First-principles data

DFT (r2SCAN) predicts that the (10-10) surface of Rh2H3 [R-3c] has an E$_{surf}$ of 0.95 J/m^2.

DFT (r2SCAN) predicts that Sn$_3$As$_4$ [P-43m] has a modulus of elasticity in shear of 25 GPa and a tensile modulus of 63 GPa.